Computed values

Crystal & Case & Method & Remark & Result \\
\hline
t-phase ZrO2 (space group P42/nmc) with 6.25 cation% Y and 3.12 cation% W & stress-free, one quasi-random Zr29Y2WO64 cell & DFT-r2SCAN & the same calculation in r2SCAN+rVV10 missed its lab check & mean static dielectric constant at fixed strain 45.4; lowest principal low-frequency permittivity at constant strain, electronic plus ionic 22.1; median principal value of the static relative permittivity tensor, constant strain 49.9; largest principal static dielectric constant at fixed strain 64.2 \\
Pd at the coincidence interface of Cu(111) with Ti(0001) & one solute atom per 0.66 nm², matched at 4:3 surface cells, rotated by 30°, Ti strained by -0.6% and -0.6% & DFT-PBEsol & not checked against measurements; an idealized interface, with no sites tried inside the Ti & solute binding energy at the most stable site relative to a substitutional site in bulk Cu, negative if bound -0.39 eV \\
B penetration into Cu(100) & 1.7 B atoms/nm², from its most stable site up to 2.15 Å deep to that 2.15 to 4.3 Å deep & r2SCAN+rVV10 + harmonic transition-state theory on rescaled rev-vdW-DF2 geometries and vibrations & not checked against measurements; a host atom moved far off its site; metastable, as a structure with a displaced host atom lies lower; a whole plane shifted sideways, so it may depend on the slab's size & decimal logarithm of the rate constant k in reciprocal seconds at 200 °C 2.4; decimal logarithm of the rate constant k in reciprocal seconds at 300 °C 4.2; decimal logarithm of the rate constant k in reciprocal seconds at 400 °C 5.5 \\
bare (111)-oriented iridium surface & W atom (in C5O5W; bonded to 5 C, and to 3 Ir of the surface) of the adsorbed product of the step W(CO)6 → W(CO)5* + CO*, coverage 0.98 per nm² & PBEsol ΔSCF on r2SCAN+rVV10 geometries & its lab check passed, but had no case like this; its calibration, in a metal, may not carry over; the product may have lower forms; less sure for a transition metal in a compound & EB(W 4f7/2) (EF = 0, calibrated to one experimental line) 30.95 eV \\
amorphous indium gallium zinc oxide with an atomic ratio of In:Ga:Zn = 4:1:1 & O atom (bonded to 2 In and 1 Ga at 1.82 to 2.14 Å), defect-free, quenched sample 7 & LAK on r2SCAN geometries & such values missed their lab check; a learned potential made the glass & ¹⁷O quadrupolar coupling constant C_Q 4.30 MHz \\
alpha-Al2O3 & F_O-Ga_Al associate, charge 0, spin 1/2, about C1 symmetry, nucleus: Ga with 5 O at 1.93 to 2.25 Å, part of the defect and with the most spin & r2SCAN on HSE06 geometries & this charge is never the stable one; the isotropic part lacks core polarization; in a test radical the isotropic part was over 25% off the all-electron value & A_iso(⁶⁹Ga) 7482 MHz; dipolar hyperfine coupling T(⁶⁹Ga) (A∥ = A_iso + 2T) 55.4 MHz \\
reaction Mo(C6H6)2* → Mo(C6H6)* + C6H6* on Si-terminated tetragonal MoSi2(112) precovered with 1.2 C6H6 per nm² & 1.65 nm² cell & rev-vdW-DF2 & this method missed its lab check on clean surfaces' barriers; an adsorbed state may be short-lived; the path may rise further; only an estimate, as no saddle converged & reaction barrier measured from the adsorbed reactant 0.03 eV \\
freestanding (-111)-oriented monoclinic Hf0.5Zr0.5O2 (P21/c) thin film with a thickness of 6 cation layers & Hf and Zr in alternate planes, with 2 H2O taken up on each face, doped with 1 Sr for Hf and 1 O vacancy per 44 Å² cell, dopants in the second cation layer at the face with the higher vacuum level before doping & r2SCAN+rVV10 & not checked against measurements & solution energy relative to rock-salt SrO and monoclinic HfO2 1.470 eV per Sr \\